Simulation summary

| crystal | system | method | remark | result |
|---|---|---|---|---|
| gas-phase dissociation Ge(CH2Ph)Cl3 → Ge(CH2Ph)Cl2 + Cl | - | r²SCAN-D4//ωB97X-D3(BJ) | not checked against measurements | bond dissociation energy at 0 K 3.86 eV |
| non-crystalline In–Ga–Zn oxide with [In]:[Ga]:[Zn] = 3:1:2 | O atom (bonded to 1 In, 1 Ga and 1 Zn at 1.82 to 2.13 Å), non-defective cell, melt-quench realization 7 | LAK on r²SCAN geometries | such values missed their lab check; a learned potential made the glass | quadrupole coupling C_Q of ¹⁷O 5.12 MHz |
| non-crystalline In–Ga–Zn oxide with [In]:[Ga]:[Zn] = 1:3:6 | Zn atom (neighbours O at 1.84, 1.89 and 1.91 Å; nearest metal Zn at 2.97 Å; 4.65 Å from the defect) at an O vacancy (charge +1; the missing O was bonded to 1 Ga and 3 Zn; nearest metals Zn at 1.8 Å, Ga at 1.8 Å, Zn at 2.4 Å, Zn at 2.7 Å and Zn at 3.3 Å) | HSE06 on r²SCAN geometries | a learned potential made the glass; this form is never the stable one in HSE06 | net s spin on the atom (in its PAW sphere) 0.003 electrons; net p spin on the atom (in its PAW sphere) 0.004 electrons; net d spin on the atom (in its PAW sphere) 0.002 electrons |
| low-density a-InGaZnO4 (ρ = 5.53 g/cm³) | Ga atom (with a share of the trapped electrons; neighbours O at 1.87 and 2.03 Å; nearest metal Zn at 2.53 Å; 3.81 Å from the defect) at interstitial H (charge -1; as a hydroxyl; nearest metals Ga at 2.2 Å, Zn at 2.4 Å, In at 2.7 Å, Ga at 2.8 Å and Zn at 2.9 Å) | r²SCAN ΔSCF | not checked against measurements; a learned potential made the glass; metals trap two of the electrons, and in HSE06 such forms are almost never as stable as charge +1; includes a lasting rearrangement of the glass; without the cell's charged background, about 0.2 eV higher per unit of positive charge | core-level Ga 2p binding-energy shift (relative to its element's mean in the defect-free film) 0.31 eV |
| outward diffusion of C at the Ru/Si-terminated CsCl-type RuSi(110) surface | 1.4 C atoms/nm², from its most stable site 2.15 to 4.3 Å deep to that up to 2.15 Å deep | rev-vdW-DF2 | not checked against measurements | overall barrier (without zero-point energy) 1.90 eV; zero-point correction to the barrier -0.03 eV; rate prefactor (300 °C) 8.4e+12 s⁻¹ |
| the reaction CHCHCHCHCC* → CCHCHCHCC* + H* on Mo/N-terminated β-Mo2N(001) | - | rev-vdW-DF2 | not checked against measurements | reaction energy (each species adsorbed separately) -0.24 eV |
| substitutional Hf on the Al site at the 180° domain wall lying in the (21-30) plane of wurtzite AlN | kinked IDB*, kink spacing 2½ cells, migrating by kink motion, charge state +1, one defect per 82 Å² of wall | PBEsol on r²SCAN+rVV10 geometries | not checked against measurements; uncorrected for its images' field, which can attract the wall | binding energy to the wall (positive if they attract) 0.046 eV; size of its energy difference between the two domains 0.000 eV |
| non-crystalline In–Ga–Zn oxide with [In]:[Ga]:[Zn] = 2:1:1 | O atom (bonded to 1 In and 2 Ga at 1.87 to 2.15 Å), non-defective cell, melt-quench realization 7 | HSE06 on r²SCAN geometries | such values missed their lab check; a learned potential made the glass | quadrupole coupling C_Q of ¹⁷O 6.31 MHz |
| Ru/Rh(111) (single Ru adatom, 0.25 ML C) | - | DFT-PBEsol | the same calculation in r2SCAN+rVV10 missed its lab check on metal adatoms; the added element's arrangement is assumed; one such structure, met by chance | adsorption energy from the free atom, once it has entered or rearranged the surface -8.529 eV |
| monoclinic gallium(III) oxide | As incorporated on the O sublattice, O sublattice position coordinated by 3 Ga atoms, mean separation 1.91 Å, total spin magnetization 0 μB (charge state +3), 1 μB (charge state +2), metastable state of the +3 defect | HISS | it has rearranged away from the named sites; one charge is never the lowest (negative U); the host also self-traps holes; such values missed their lab check | vertical emission energy if radiative (hole capture at charge +2) 0.96 eV; vertical photoionization energy (hole release from charge +3) 5.24 eV |
| gaseous CF2=C=CF2 | name: tetrafluoroallene | binary-encounter-Bethe (BEB) theory on Hartree-Fock orbitals with an ωB97M-V threshold | not checked against measurements | electron-impact ionization rate coefficient (Maxwellian electrons, kT = 2 eV) 1e-16 m³/s; electron-impact ionization rate coefficient (Maxwellian electrons, kT = 3 eV) 9e-16 m³/s; electron-impact ionization rate coefficient (Maxwellian electrons, kT = 5 eV) 6.3e-15 m³/s; electron-impact ionization rate coefficient (Maxwellian electrons, kT = 10 eV) 3.9e-14 m³/s |
| Si-doped m-ZrO2 (P21/c), 3.12 cat% Si | 0 GPa, Zr31SiO64 quasirandom supercell, single configuration | HSE06 on r²SCAN+rVV10 geometries | not checked against measurements | calculated band gap (counting any defect levels) 5.25 eV |